Relaxed structures from a DFT study of SiH3 adsorbed on Si-terminated Mo3Si(110) precovered with 6.7 I per nm²

They can include metastable forms and reference structures, such as a clean host or a free molecule. Learned potentials proposed many of the starting structures, and made any amorphous part.

A slab (H3I9Mo48Si25), relaxed in rev-vdW-DF2 with the first 32 atoms held:
85
Lattice="11.9807 0 0 -3.9936 11.2955 0 0 0 22.5" pbc="T T F"
Si 5.99 0 6
Si 9.984 1.412 6
Si 1.997 2.824 6
Si 5.99 4.236 6
Si -1.997 5.648 6
Si 1.997 7.06 6
Si 5.99 8.472 6
Si -1.997 9.884 6
Mo 0.499 0.706 6.865
Mo 3.494 0.706 6.865
Mo -0.499 3.53 6.865
Mo 8.486 3.53 6.865
Mo 4.493 6.354 6.865
Mo 7.488 6.354 6.865
Mo 0.499 9.178 6.865
Mo 3.494 9.178 6.865
Mo 7.987 0.706 7.729
Mo 5.99 2.118 7.729
Mo 3.994 3.53 7.729
Mo 1.997 4.942 7.729
Mo 0 6.354 7.729
Mo -1.997 7.766 7.729
Mo 7.987 9.178 7.729
Mo 5.99 10.589 7.729
Mo 1.498 2.118 8.594
Mo 10.483 2.118 8.594
Mo 6.489 4.942 8.594
Mo 9.485 4.942 8.594
Mo 2.496 7.766 8.594
Mo 5.491 7.766 8.594
Mo -1.498 10.589 8.594
Mo 1.498 10.589 8.594
Si 3.994 1.426 9.441
Si 7.98 2.818 9.44
Si -0.001 4.247 9.423
Si 3.991 5.645 9.425
Si -0.005 8.483 9.44
Si 4.013 9.885 9.429
Si 7.984 11.288 9.428
Si 7.975 7.054 9.452
Mo 9.428 0.638 10.339
Mo 6.523 0.762 10.323
Mo 5.456 3.467 10.338
Mo 2.543 3.612 10.317
Mo 1.424 6.283 10.318
Mo -1.462 6.45 10.314
Mo -2.576 9.084 10.338
Mo 6.577 9.257 10.35
Mo 1.992 0.689 11.107
Mo 0 2.118 11.117
Mo 9.985 3.544 11.088
Mo 3.993 7.764 11.075
Mo 2.009 9.203 11.141
Mo 0.014 10.601 11.121
Mo 7.977 4.932 11.173
Mo 5.988 6.336 11.158
Mo 4.406 1.983 12.085
Mo 7.522 2.224 12.116
Mo 0.375 4.764 12.105
Mo 3.629 5.102 12.069
Mo -0.364 7.92 12.101
Mo 4.33 10.444 12.075
Mo 7.685 10.793 12.198
Mo 8.349 7.554 12.252
Si 10.004 1.384 12.686
Si 1.973 2.879 12.674
Si -1.967 5.661 12.683
Si 1.967 7.055 12.664
Si 6 8.467 12.67
Si -1.992 9.847 12.688
Si 6.016 0.086 12.867
Si 5.938 4.164 12.873
H 7.34 2.236 13.968
Si 8.833 2.112 14.54
I 3.2 1.967 14.734
I 3.18 6.015 14.743
I 4.706 9.425 14.692
I -0.439 4.888 14.834
I -0.631 8.822 14.756
I 7.94 11.242 14.944
H 9.157 3.467 15.035
I 8.115 7.382 14.964
I 6.188 4.346 15.511
H 8.645 1.132 15.636
I 1.899 11.233 15.584

A slab (H3I9Mo48Si25), relaxed in rev-vdW-DF2 with the first 32 atoms held:
85
Lattice="11.9807 0 0 -3.9936 11.2955 0 0 0 22.5" pbc="T T F"
Si 5.99 0 6
Si 9.984 1.412 6
Si 1.997 2.824 6
Si 5.99 4.236 6
Si -1.997 5.648 6
Si 1.997 7.06 6
Si 5.99 8.472 6
Si -1.997 9.884 6
Mo 0.499 0.706 6.865
Mo 3.494 0.706 6.865
Mo -0.499 3.53 6.865
Mo 8.486 3.53 6.865
Mo 4.493 6.354 6.865
Mo 7.488 6.354 6.865
Mo 0.499 9.178 6.865
Mo 3.494 9.178 6.865
Mo 7.987 0.706 7.729
Mo 5.99 2.118 7.729
Mo 3.994 3.53 7.729
Mo 1.997 4.942 7.729
Mo 0 6.354 7.729
Mo -1.997 7.766 7.729
Mo 7.987 9.178 7.729
Mo 5.99 10.589 7.729
Mo 1.498 2.118 8.594
Mo 10.483 2.118 8.594
Mo 6.489 4.942 8.594
Mo 9.485 4.942 8.594
Mo 2.496 7.766 8.594
Mo 5.491 7.766 8.594
Mo -1.498 10.589 8.594
Mo 1.498 10.589 8.594
Si 7.999 2.817 9.427
Si 0.004 4.234 9.433
Si 7.982 7.049 9.434
Si -0.01 8.469 9.43
Si 3.989 9.888 9.425
Si 0.016 0.031 9.47
Si 3.994 1.426 9.454
Si 3.975 5.629 9.45
Mo 9.439 0.594 10.321
Mo 6.549 0.782 10.313
Mo 5.452 3.479 10.335
Mo 1.437 6.291 10.314
Mo -1.451 6.437 10.321
Mo -2.574 9.106 10.296
Mo 6.524 9.248 10.279
Mo 2.533 3.579 10.37
Mo 9.992 3.543 11.092
Mo 7.977 4.934 11.147
Mo 5.993 6.343 11.124
Mo 4.009 7.779 11.105
Mo 2.004 9.186 11.125
Mo -0.003 10.599 11.09
Mo 2.022 0.734 11.213
Mo 0.017 2.159 11.196
Mo 7.573 2.311 12.048
Mo 4.419 2.044 12.106
Mo 0.412 4.798 12.095
Mo 3.619 5.091 12.098
Mo 8.387 7.603 12.105
Mo -0.37 7.935 12.103
Mo 7.576 10.696 12.149
Mo 4.368 10.363 12.215
Si 9.94 1.345 12.641
Si -2.01 9.805 12.644
Si 6.021 0.008 12.669
Si -1.995 5.692 12.69
Si 1.934 7.066 12.678
Si 6.028 8.489 12.68
Si 2.126 2.989 12.934
Si 5.948 4.203 12.872
Si 0.655 0.87 13.848
H 7.588 10.738 13.937
H 1.752 0.348 14.713
I 4.825 0.973 14.737
H -0.185 1.765 14.697
I 8.695 2.337 14.675
I 3.305 6.381 14.713
I -0.55 4.927 14.771
I 7.524 7.843 14.813
I -0.707 8.784 14.826
I 4.189 10.035 14.965
I 6.18 4.488 15.504
I 2.259 3.056 15.825

A slab (H3I9Mo48Si25), relaxed in rev-vdW-DF2 with the first 32 atoms held:
85
Lattice="11.9807 0 0 -3.9936 11.2955 0 0 0 22.5" pbc="T T F"
Si 5.99 0 6
Si 9.984 1.412 6
Si 1.997 2.824 6
Si 5.99 4.236 6
Si -1.997 5.648 6
Si 1.997 7.06 6
Si 5.99 8.472 6
Si -1.997 9.884 6
Mo 0.499 0.706 6.865
Mo 3.494 0.706 6.865
Mo -0.499 3.53 6.865
Mo 8.486 3.53 6.865
Mo 4.493 6.354 6.865
Mo 7.488 6.354 6.865
Mo 0.499 9.178 6.865
Mo 3.494 9.178 6.865
Mo 7.987 0.706 7.729
Mo 5.99 2.118 7.729
Mo 3.994 3.53 7.729
Mo 1.997 4.942 7.729
Mo 0 6.354 7.729
Mo -1.997 7.766 7.729
Mo 7.987 9.178 7.729
Mo 5.99 10.589 7.729
Mo 1.498 2.118 8.594
Mo 10.483 2.118 8.594
Mo 6.489 4.942 8.594
Mo 9.485 4.942 8.594
Mo 2.496 7.766 8.594
Mo 5.491 7.766 8.594
Mo -1.498 10.589 8.594
Mo 1.498 10.589 8.594
Si -0.004 0.014 9.446
Si 3.995 1.421 9.441
Si 7.996 2.823 9.417
Si -0.001 4.241 9.425
Si 3.983 5.639 9.444
Si 7.974 7.057 9.442
Si -0.01 8.468 9.424
Si 4.012 9.891 9.438
Mo 6.553 0.768 10.293
Mo 5.441 3.468 10.329
Mo 2.537 3.587 10.34
Mo 1.439 6.286 10.32
Mo -1.453 6.447 10.323
Mo -2.574 9.109 10.314
Mo 6.544 9.285 10.34
Mo 9.434 0.618 10.378
Mo 9.985 3.537 11.086
Mo 5.985 6.331 11.124
Mo 4.011 7.775 11.11
Mo 2.005 9.185 11.123
Mo -0.01 10.585 11.074
Mo 1.997 0.718 11.158
Mo 0.014 2.131 11.156
Mo 7.966 4.919 11.154
Mo 4.375 2.009 12.078
Mo 7.531 2.253 12.072
Mo 0.397 4.77 12.07
Mo 3.595 5.059 12.094
Mo 8.387 7.588 12.097
Mo -0.362 7.947 12.104
Mo 4.345 10.371 12.242
Mo 7.656 10.785 12.223
Si 6.01 0.015 12.655
Si 9.999 1.403 12.727
Si -1.999 5.682 12.674
Si 1.948 7.06 12.681
Si 6.011 8.482 12.681
Si -1.998 9.857 12.679
Si 2.051 2.898 12.88
Si 5.911 4.17 12.86
H 7.285 2.232 13.902
Si 8.779 2.263 14.504
I 4.752 0.87 14.713
I 3.268 6.23 14.736
I 7.393 7.555 14.744
H 9.013 3.692 14.801
I -0.527 4.981 14.756
I -0.782 8.768 14.819
I 7.746 11.101 14.945
I 4.075 9.979 14.969
I 1.932 2.668 15.528
I 6.099 4.28 15.555
H 8.555 1.455 15.729

A slab (H3I9Mo48Si25), relaxed in rev-vdW-DF2 with the first 32 atoms held:
85
Lattice="11.9807 0 0 -3.9936 11.2955 0 0 0 22.5" pbc="T T F"
Si 5.99 0 6
Si 9.984 1.412 6
Si 1.997 2.824 6
Si 5.99 4.236 6
Si -1.997 5.648 6
Si 1.997 7.06 6
Si 5.99 8.472 6
Si -1.997 9.884 6
Mo 0.499 0.706 6.865
Mo 3.494 0.706 6.865
Mo -0.499 3.53 6.865
Mo 8.486 3.53 6.865
Mo 4.493 6.354 6.865
Mo 7.488 6.354 6.865
Mo 0.499 9.178 6.865
Mo 3.494 9.178 6.865
Mo 7.987 0.706 7.729
Mo 5.99 2.118 7.729
Mo 3.994 3.53 7.729
Mo 1.997 4.942 7.729
Mo 0 6.354 7.729
Mo -1.997 7.766 7.729
Mo 7.987 9.178 7.729
Mo 5.99 10.589 7.729
Mo 1.498 2.118 8.594
Mo 10.483 2.118 8.594
Mo 6.489 4.942 8.594
Mo 9.485 4.942 8.594
Mo 2.496 7.766 8.594
Mo 5.491 7.766 8.594
Mo -1.498 10.589 8.594
Mo 1.498 10.589 8.594
Si 11.975 0.008 9.438
Si 4 1.423 9.446
Si 8 2.814 9.418
Si 0.004 4.237 9.426
Si 3.968 5.625 9.446
Si 7.971 7.06 9.438
Si -0.009 8.471 9.422
Si 4.002 9.883 9.43
Mo 9.436 0.59 10.349
Mo 6.562 0.787 10.311
Mo 5.449 3.471 10.338
Mo 1.43 6.284 10.318
Mo -1.453 6.449 10.31
Mo -2.572 9.111 10.31
Mo 6.549 9.282 10.343
Mo 2.535 3.574 10.405
Mo 1.994 0.702 11.143
Mo 0.002 2.115 11.14
Mo 9.984 3.538 11.078
Mo 7.965 4.928 11.138
Mo 5.978 6.326 11.124
Mo 4.004 7.767 11.111
Mo 1.999 9.176 11.12
Mo -0.006 10.588 11.078
Mo 4.416 2.021 12.086
Mo 7.588 2.325 12.054
Mo 0.376 4.785 12.072
Mo 3.622 5.102 12.11
Mo 8.39 7.596 12.087
Mo -0.377 7.944 12.1
Mo 4.35 10.338 12.216
Mo 7.646 10.806 12.227
Si 2.024 11.286 12.628
Si 9.989 1.402 12.665
Si -2.009 5.696 12.655
Si 1.927 7.061 12.675
Si 6.015 8.471 12.679
Si -2.002 9.868 12.676
Si 2 2.832 12.863
Si 5.929 4.18 12.878
I 8.663 2.313 14.676
I 7.449 7.608 14.74
I 5.022 0.902 14.758
I -0.684 4.999 14.786
I 3.175 6.192 14.761
I -0.773 8.841 14.814
I 4.117 9.927 14.951
I 7.719 11.178 14.954
Si 2.066 2.52 15.243
H 2.306 1.104 15.623
I 6.101 4.399 15.592
H 3.227 3.328 15.72
H 0.845 2.987 15.963

A slab (H3I9Mo48Si25), relaxed in rev-vdW-DF2 with the first 32 atoms held:
85
Lattice="11.9807 0 0 -3.9936 11.2955 0 0 0 22.5" pbc="T T F"
Si 5.99 0 6
Si 9.984 1.412 6
Si 1.997 2.824 6
Si 5.99 4.236 6
Si -1.997 5.648 6
Si 1.997 7.06 6
Si 5.99 8.472 6
Si -1.997 9.884 6
Mo 0.499 0.706 6.865
Mo 3.494 0.706 6.865
Mo -0.499 3.53 6.865
Mo 8.486 3.53 6.865
Mo 4.493 6.354 6.865
Mo 7.488 6.354 6.865
Mo 0.499 9.178 6.865
Mo 3.494 9.178 6.865
Mo 7.987 0.706 7.729
Mo 5.99 2.118 7.729
Mo 3.994 3.53 7.729
Mo 1.997 4.942 7.729
Mo 0 6.354 7.729
Mo -1.997 7.766 7.729
Mo 7.987 9.178 7.729
Mo 5.99 10.589 7.729
Mo 1.498 2.118 8.594
Mo 10.483 2.118 8.594
Mo 6.489 4.942 8.594
Mo 9.485 4.942 8.594
Mo 2.496 7.766 8.594
Mo 5.491 7.766 8.594
Mo -1.498 10.589 8.594
Mo 1.498 10.589 8.594
Si 0.007 0.007 9.448
Si 3.997 1.423 9.446
Si 7.992 2.827 9.416
Si -0.01 4.24 9.424
Si 3.987 5.634 9.445
Si -0.013 8.471 9.423
Si 4.015 9.891 9.43
Si 7.977 7.052 9.453
Mo 9.445 0.625 10.349
Mo 6.552 0.778 10.297
Mo 5.445 3.476 10.338
Mo 2.539 3.58 10.34
Mo 1.429 6.273 10.309
Mo -1.465 6.459 10.329
Mo -2.581 9.093 10.327
Mo 6.572 9.258 10.331
Mo 9.982 3.531 11.09
Mo 3.999 7.764 11.076
Mo 2.001 9.181 11.109
Mo -0.005 10.587 11.083
Mo 1.997 0.707 11.162
Mo 0.015 2.126 11.154
Mo 7.972 4.938 11.164
Mo 5.989 6.35 11.166
Mo 4.386 2.005 12.092
Mo 7.554 2.285 12.075
Mo 0.395 4.751 12.057
Mo 3.591 5.048 12.096
Mo -0.343 7.963 12.12
Mo 4.339 10.418 12.122
Mo 7.666 10.744 12.224
Mo 8.331 7.6 12.261
Si 6.034 0.028 12.662
Si 9.998 1.371 12.71
Si -2.004 5.678 12.665
Si 1.97 7.049 12.65
Si 5.98 8.504 12.68
Si -1.989 9.829 12.685
Si 2.045 2.873 12.875
Si 5.927 4.188 12.87
H 7.342 2.408 13.904
Si 8.748 1.968 14.555
I -0.618 4.93 14.723
I 3.122 6.083 14.748
I 4.829 0.931 14.757
I -0.432 8.767 14.822
I 4.52 9.447 14.781
I 8.165 7.413 14.97
I 7.82 10.994 14.951
H 9.148 3.22 15.241
H 8.272 0.95 15.525
I 1.874 2.607 15.525
I 6.181 4.45 15.499

A slab (I9Mo48Si24), relaxed in rev-vdW-DF2 with the first 32 atoms held:
81
Lattice="11.9807 0 0 -3.9936 11.2955 0 0 0 22.5" pbc="T T F"
Si 5.99 0 6
Si 9.984 1.412 6
Si 1.997 2.824 6
Si 5.99 4.236 6
Si -1.997 5.648 6
Si 1.997 7.06 6
Si 5.99 8.472 6
Si -1.997 9.884 6
Mo 0.499 0.706 6.865
Mo 3.494 0.706 6.865
Mo -0.499 3.53 6.865
Mo 8.486 3.53 6.865
Mo 4.493 6.354 6.865
Mo 7.488 6.354 6.865
Mo 0.499 9.178 6.865
Mo 3.494 9.178 6.865
Mo 7.987 0.706 7.729
Mo 5.99 2.118 7.729
Mo 3.994 3.53 7.729
Mo 1.997 4.942 7.729
Mo 0 6.354 7.729
Mo -1.997 7.766 7.729
Mo 7.987 9.178 7.729
Mo 5.99 10.589 7.729
Mo 1.498 2.118 8.594
Mo 10.483 2.118 8.594
Mo 6.489 4.942 8.594
Mo 9.485 4.942 8.594
Mo 2.496 7.766 8.594
Mo 5.491 7.766 8.594
Mo -1.498 10.589 8.594
Mo 1.498 10.589 8.594
Si 3.989 1.415 9.431
Si -0.004 4.244 9.432
Si 3.988 5.644 9.428
Si 7.985 7.065 9.439
Si -0.002 8.484 9.447
Si 3.996 9.879 9.434
Si -3.992 11.288 9.431
Si 7.972 2.813 9.453
Mo 9.417 0.638 10.307
Mo 5.433 3.458 10.316
Mo 2.548 3.622 10.324
Mo 1.428 6.28 10.316
Mo -1.451 6.449 10.321
Mo -2.568 9.082 10.346
Mo 6.568 9.252 10.335
Mo 6.535 0.771 10.351
Mo 1.996 0.698 11.111
Mo -0.005 2.117 11.11
Mo 9.982 3.525 11.113
Mo 7.994 4.947 11.125
Mo 5.99 6.349 11.138
Mo 3.98 7.757 11.087
Mo 0.014 10.602 11.135
Mo 2 9.195 11.155
Mo 4.394 1.952 12.076
Mo 0.391 4.775 12.104
Mo 3.627 5.115 12.128
Mo -0.36 7.917 12.121
Mo 4.354 10.472 12.066
Mo 7.642 10.768 12.117
Mo 7.593 2.238 12.15
Mo 8.328 7.547 12.239
Si 9.92 1.381 12.699
Si 1.979 2.881 12.677
Si 5.934 4.203 12.697
Si -1.986 5.673 12.684
Si 1.961 7.026 12.69
Si 5.999 8.475 12.668
Si -2.035 9.856 12.695
Si 6.034 0.079 12.878
I 3.265 1.969 14.749
I 4.681 9.374 14.674
I 11.391 0.581 14.791
I 7.247 3.39 14.813
I -0.683 4.786 14.813
I 3.2 5.899 14.848
I -0.751 8.839 14.774
I 7.944 7.255 14.982
I 1.961 11.165 15.585
